{"formula": "tetragonal (P42/nmc) Hf0.5Zr0.5O2:Ca with Ca at a cation-site fraction of 3.12% and compensating V_O at an O-site fraction of 1.56%", "case": "epitaxially strained to the (111) plane of the polar phase at -2% biaxial strain, in its own lowest-energy orientation, single Zr16Hf15CaO63 SQS", "xc": "r2SCAN+rVV10", "remark": "the tetragonal cell is distorted, and is tetragonal only on average", "effective CN of Ca": 6.5, "mean bond length of calcium atoms [angstrom]": 2.314, "effective CN of Hf": 6.6, "mean bond length of hafnium atoms [angstrom]": 2.123, "effective CN of Zr": 6.7, "mean bond length of zirconium atoms [angstrom]": 2.147}
{"formula": "Ca-doped polar orthorhombic (Pca2_1) ZrO2 with Ca on 3.12% of cation sites, compensating vacancies on 1.56% and uncompensated vacancies on 1.56% of the O sites", "case": "σ = 0, single SQS configuration, Zr31CaO62", "xc": "r2SCAN+rVV10", "effective CN of Ca": 5.9, "mean bond length of calcium atoms [angstrom]": 2.297, "effective CN of Zr": 6.5, "mean bond length of zirconium atoms [angstrom]": 2.142, "effective CN of O": 3.4, "mean bond length of oxygen atoms [angstrom]": 2.144}
{"formula": "Ca-substituted m-phase ZrO2 (P21/c) with a Ca cation fraction of 3.12% and a compensating O-vacancy fraction of 1.56%", "case": "epitaxially strained to the (111) plane of the polar phase at +2% biaxial strain, in its own lowest-energy orientation, single Zr31CaO63 SQS", "xc": "r2SCAN+rVV10", "effective CN of Ca": 5.9, "mean bond length of calcium atoms [angstrom]": 2.283, "effective CN of Zr": 6.6, "mean bond length of zirconium atoms [angstrom]": 2.138, "effective CN of O": 3.4, "mean bond length of oxygen atoms [angstrom]": 2.137}
{"formula": "wurtzite Al0.67Sc0.33N with Ca on 8.33% of the cation sites and Si on 8.33% of the cation sites", "case": "stress-free, one quasi-random Al24Sc16Si4Ca4N48 cell", "xc": "r2SCAN+rVV10", "effective CN of Ca": 4.0, "mean bond length of calcium atoms [angstrom]": 2.257, "effective CN of N": 3.5, "mean bond length of nitrogen atoms [angstrom]": 1.937}
{"formula": "Ca-substituted m-phase HfO2 (P21/c) with a Ca cation fraction of 3.12% and a compensating O-vacancy fraction of 1.56%", "case": "epitaxially strained to the (001) plane of the polar phase at +3% biaxial strain, in its own lowest-energy orientation, single Hf31CaO63 SQS", "xc": "r2SCAN+rVV10", "effective CN of Ca": 5.9, "mean bond length of calcium atoms [angstrom]": 2.275, "effective CN of Hf": 6.6, "mean bond length of hafnium atoms [angstrom]": 2.127, "effective CN of O": 3.4, "mean bond length of oxygen atoms [angstrom]": 2.132}
{"formula": "a (111) superlattice of perovskite SrTiO3 and CaHfO3", "case": "3 and 1 cation planes in turn, stress-free, space group R3", "xc": "r2SCAN+rVV10", "remark": "not checked against measurements", "effective coordination number (ECN) of calcium": 6.3, "maximum Ca displacement from the ideal position [angstrom]": 0.37, "avg. bond distance for Ti [angstrom]": 1.953, "minimum bond length around Ti [angstrom]": 1.886, "effective coordination number (ECN) of titanium": 5.8, "maximum Ti displacement from the ideal position [angstrom]": 0.11}
{"formula": "Ca-substituted m-phase ZrO2 (P21/c) with a Ca cation fraction of 6.25% and a compensating O-vacancy fraction of 3.12%", "case": "σ = 0, single SQS configuration, Zr30Ca2O62", "xc": "r2SCAN+rVV10", "effective CN of Ca": 5.9, "mean bond length of calcium atoms [angstrom]": 2.265, "effective CN of Zr": 6.5, "mean bond length of zirconium atoms [angstrom]": 2.136, "effective CN of O": 3.4, "mean bond length of oxygen atoms [angstrom]": 2.142}
{"formula": "La/Al co-doped CaTiO3 perovskite (2 La replacing Ca and 2 Al replacing Ti per 8 f.u.)", "case": "stress-free P1 structure, one SQS configuration", "xc": "r2SCAN+rVV10", "remark": "not checked against measurements", "effective coordination number (ECN) of calcium": 8.3, "maximum Ca displacement from the ideal position [angstrom]": 0.24, "avg. bond distance for Ti [angstrom]": 1.944, "minimum bond length around Ti [angstrom]": 1.876, "effective coordination number (ECN) of titanium": 5.9, "maximum Ti displacement from the ideal position [angstrom]": 0.08}
{"formula": "Ca-W co-doped m-Hf0.5Zr0.5O2 (P21/c), 6.25 cat% Ca and 6.25 cat% W", "case": "σ = 0, single SQS configuration, Hf14Zr14Ca2W2O64", "xc": "r2SCAN+rVV10", "effective CN of Ca": 6.7, "mean bond length of calcium atoms [angstrom]": 2.283, "effective CN of Hf": 6.6, "mean bond length of hafnium atoms [angstrom]": 2.125, "effective CN of Zr": 6.6, "mean bond length of zirconium atoms [angstrom]": 2.138}
{"formula": "perovskite cell of 8 SrTiO3 units with 4 of its strontium atoms replaced by calcium", "case": "one quasi-random cell, (001) film at +1% biaxial strain, space group Pm", "xc": "r2SCAN+rVV10", "remark": "not checked against measurements; for one orientation of the dopants", "effective coordination number (ECN) of calcium": 8.1, "maximum Ca displacement from the ideal position [angstrom]": 0.51, "avg. bond distance for Ti [angstrom]": 1.938, "minimum bond length around Ti [angstrom]": 1.817, "effective coordination number (ECN) of titanium": 5.5, "maximum Ti displacement from the ideal position [angstrom]": 0.20}
{"formula": "tetragonal (P42/nmc) Hf0.5Zr0.5O2:Ca with Ca at a cation-site fraction of 9.38% and compensating V_O at an O-site fraction of 4.69%", "case": "σ = 0, single SQS configuration, Zr15Hf14Ca3O61", "xc": "r2SCAN+rVV10", "remark": "the tetragonal cell is distorted, and is tetragonal only on average; nearer to cubic than to tetragonal", "effective CN of Ca": 6.7, "mean bond length of calcium atoms [angstrom]": 2.368, "effective CN of Hf": 6.7, "mean bond length of hafnium atoms [angstrom]": 2.129, "effective CN of Zr": 6.8, "mean bond length of zirconium atoms [angstrom]": 2.153}